bismuth telluride chloride [P63mc], point defect Sb_{Te}, +4.5% biaxial strain in the (0001) plane (indexed on the ordered cell), 25% Sb doping
functional: HSE06 hybrid DFT
remark: doubtful
net spin magnetization integrated over the cell: 0.125 Bohr magnetons
largest single-site spin moment (m_max): 0.033 Bohr magnetons

WMoSi2 [P-3m1], (10-10) facet, 8.1 Å thick film
functional: DFT (PBEsol)
electronic density of states near the Fermi level (within about 0.2 eV): 0.656 states/eV per atom

cesium lead tribromide [Pnma], (010) facet, 9.0 Å thick film
functional: DFT-LDA
γ_surf: 0.26 J/m2

ZrGeO4 [Cmmm], (010) surface, 6.7 Å film
functional: MACE-MPA-0 (machine-learned potential)
γ_surf: 0.71 J/m2